At the HISS level, an O vacancy near the interface of amorphous Al2O3 on bixbyite In2O3(001) (3.0 Å into the amorphous Al2O3 from interface 1, at a site bonded to 3 Al) (remark: one site in one model; a metastable level in HSE06; the same calculation in HSE06 missed its lab check) shows a +1/0 transition level above the VBM of bixbyite In2O3 of 3.44 eV.